DFT results

Crystal; Case; Functional; Remark; Result
a Si dangling bond (backed by three O) with added Cl near the interface of SiO2 on Si0.5Ge0.5(001) strained to Si; 3.2 Å into the amorphous SiO2 from interface 2; HSE; "one site in one model; the site was built around H, so may be tight; a lower structure may be missing; not checked against measurements"; "passivation reaction energy (negative if exothermic) exchanging atoms with Cl2 molecules (Fermi level at mid-gap of Si0.5Ge0.5) -3.62 eV; passivation reaction energy (negative if exothermic) from HCl, releasing 1/2 H2 (Fermi level at mid-gap of Si0.5Ge0.5) -2.64 eV"
As dangling bond (backed by one As, one Ga and one In) with added Cl near the interface of Al2O3 on As-terminated In0.5Ga0.5As(001); In0.5Ga0.5As side of interface 2 with Al2O3 (lower In0.5Ga0.5As(001) face, As-terminated), distance 1.3 Å; HSE; "one site in one model; the site was built around H, so may be tight; a lower structure may be missing; the passivant doesn't stay bonded at the defect; the defect moves or rebonds away from this site; not checked against measurements"; "passivation reaction energy (negative if exothermic) exchanging atoms with Cl2 molecules (Fermi level at mid-gap of In0.5Ga0.5As) -1.01 eV; passivation reaction energy (negative if exothermic) from HCl, releasing 1/2 H2 (Fermi level at mid-gap of In0.5Ga0.5As) -0.03 eV"
O vacancy plus Cl close to the interface between Al2O3 and the (0001) face of Al0.25Ga0.75N; amorphous Al2O3 on Al0.25Ga0.75N(0001) (Ga face), interface no. 1, 0.8 Å from the interface into the Al2O3; HSE; "one site in one model; a nearby site is lower; a lower state of another sort isn't counted; a lower structure may be missing; not checked against measurements"; "passivation reaction energy (negative if exothermic) exchanging atoms with Cl2 molecules (Fermi level at mid-gap of Al0.25Ga0.75N) -0.96 eV; passivation reaction energy (negative if exothermic) from HCl, releasing 1/2 H2 (Fermi level at mid-gap of Al0.25Ga0.75N) 0.02 eV"